DFT results

zinc selenide (ZnSe) (F-43m), Se vacancy at the Se-core 30° Shockley partial, b = (1/6)⟨112⟩, line along ⟨110⟩, gliding on (111), most stable core structure found, 16.0 Å of dislocation line per defect; HSE06 on r2SCAN geometries (remark: not checked against measurements; includes the potential of a charged line, which depends on the cell); ε(+2/0) − E_VBM,bulk at the core: 1.87 eV
Ge (Fd-3m), Ni_Ge at the perfect screw dislocation, Burgers vector 1/2⟨110⟩, line along ⟨110⟩, core structure: glide set, reconstructed with a double period, one defect per 16.1 Å of line; r²SCAN (remark: not checked against measurements); charge transition level ε(0/-1) in the bulk, relative to the VBM: 0.09 eV